DFT results

When a neutral P vacancy in rhombohedral CaSrPI (space group #160) (28-atom cell, from the pure elements) is calculated with DFT (PBEsol), the defect formation energy is 3.64 eV.
We ran WC on a neutral O vacancy in Ba2Fe2OS2F2 (space group I4/mmm) (36-atom cell, from the pure elements) (remark: doubtful: it includes the strain energy of another functional's geometry) and found that its defect formation energy is 3.71 eV.
When a neutral Hg self-interstitial in orthorhombic mercury selenide (HgSe) (space group #62) (32-atom cell, Hg-rich) is calculated with HSE06+D3(BJ) (remark: doubtful: it includes the strain energy of another functional's geometry), the defect formation energy is 1.25 eV.
We ran DFT (r2SCAN) on a neutral Ba vacancy (12-fold site) in tetragonal CuSr2Ba2 (space group #123) (30-atom cell, from the pure elements) and found that its defect formation energy is 0.83 eV.
When a neutral Te interstitial in Th7Te12 (space group P-6) (38-atom cell, Te-rich) is calculated with DFT (PBEsol), the defect formation energy is 1.64 eV.
When a neutral Sr vacancy in monoclinic strontium monofluorophosphate (SrPO3F) (space group #14) (24-atom cell, from the pure elements) is calculated with r2SCAN+D4, the defect formation energy is 12.12 eV.
When a neutral S vacancy in tetragonal Cd5S2Se3 (space group #119) (30-atom cell, from the pure elements) is calculated with DFT-LDA (remark: doubtful: it includes the strain energy of another functional's geometry), the defect formation energy is 3.21 eV.
When a neutral Cu vacancy in Hf2AgCu (space group P4mm) (32-atom cell, from the pure elements) is calculated with DFT (PBEsol), the defect formation energy is 1.15 eV.
When a neutral Se self-interstitial in tetragonal TaHfSe (space group #129) (24-atom cell, from the pure elements) is calculated with HSE06+D3(BJ) (remark: doubtful: it includes the strain energy of another functional's geometry), the defect formation energy is 1.41 eV.
We ran r2SCAN+SOC on a neutral C interstitial in rhombohedral TiZr3Hf3N8 (space group #166) (60-atom cell, from the pure elements) (remark: doubtful: it includes the strain energy of another functional's geometry) and found that its defect formation energy is 3.60 eV.
When a neutral B interstitial in rhombohedral Ga7Cu2Y3 (space group #166) (48-atom cell, from the pure elements) is calculated with DFT (r2SCAN), the defect formation energy is 2.16 eV.
When a neutral Si vacancy (site 2 of 3) in tetragonal Pt3CoCa2Si4 (space group #115) (30-atom cell, from the pure elements) is calculated with DFT (PBEsol), the defect formation energy is 1.57 eV.
We ran DFT (PBEsol) on a neutral Zn vacancy (next to 4 Se) in trigonal Zn2Cd2SSe3 (space group #156) (32-atom cell, from the pure elements) and found that its defect formation energy is 3.26 eV.
When a neutral Ni-on-Ir antisite defect in rhombohedral NiIr3B3 (space group #148) (28-atom cell, from the pure elements) is calculated with DFT (r2SCAN), the defect formation energy is 0.10 eV.
When a neutral N vacancy (site 4 of 5) in Hf3Zr3CN5 (space group Pmm2) (24-atom cell, from the pure elements) is calculated with DFT (PBEsol), the defect formation energy is 3.51 eV.
We ran r2SCAN+SOC on a neutral Hf vacancy (site 2 of 4) in rhombohedral Zr3Hf4C7 (space group #160) (42-atom cell, from the pure elements) (remark: doubtful: it includes the strain energy of another functional's geometry) and found that its defect formation energy is 9.88 eV.